Calculated properties

## Tl2K2SeS in Pmc21, 1 + 1 superlattice
LDA results
mean electron mass: 0.57 electron masses

## NiTe, free-standing 2D crystal, 180°-twisted bilayer, Te-on-Ni stacking
r²SCAN results
theoretical band gap: 0.0 eV

## Li2RuIrNi2Ga2 in P-4m2, superlattice with a 1 + 1 repeat
GGA-PBEsol results
volume: 12 Å³ per atom

## AgLaPd2Al2 in P-3m1
GGA-PBEsol results
energy of formation: -0.7 eV per atom

## Zr2Sc2Co3Ga in P4mm, superlattice with a 2 + 2 repeat
MACE-MPA-0 (machine-learned potential) results
shear modulus (Hill average): 42.25 GPa
Young's modulus (Hill average): 112.4 GPa
highest zone-centre vibration of the computed cell: 246.3 cm⁻¹
Poisson's ratio (Hill average): 0.330
longitudinal speed of sound in a polycrystal: 5.077 km/s
transverse speed of sound in a polycrystal: 2.558 km/s

## MgCu2SnS4 in P-42m
r²SCAN results
onset of strong absorption (10 per μm): 1.597 eV
reflectance at 589 nm: 22.22 %
refractive index at 589 nm: 2.612
extinction coefficient at 589 nm: 0.620
refractive index at 193 nm: 2.355
extinction coefficient at 193 nm: 1.259

## ZrMnZn3Hg in R3m
SevenNet-l3i5 (machine-learned potential) results
volume: 17 Å³ per atom

## Ca2SnPbAsP in P4mm, 1 + 1 superlattice
GGA-PBEsol results
elastic constant C33: 85.25 GPa
elastic constant C44: 19.76 GPa
Poisson's ratio (Hill average): 0.267
longitudinal speed of sound in a polycrystal: 3.845 km/s
transverse speed of sound in a polycrystal: 2.169 km/s
elastic Debye temperature: 241.1 K

## TaNbWAl in P4/mmm, 2 + 2 superlattice
MS-B86bl results
remark: doubtful: it includes the strain energy of another functional's geometry
energy of formation: -0.1 eV per atom

## CoAlGe in P4/nmm
r²SCAN results
density of states within about 0.4 eV of the Fermi level: 0.363 states/eV per atom
spin polarisation near the Fermi level: 23.96 %
largest spin moment on one atom: 0.623 μB

## RbCsKCu3P2 in R-3m, 2 + 2 superlattice
GGA-PBEsol results
bulk modulus: 26 GPa

## LaScPd2InGa in P2/c, superlattice with a 2 + 2 repeat
GGA-PBEsol results
theoretical band gap: 0.0 eV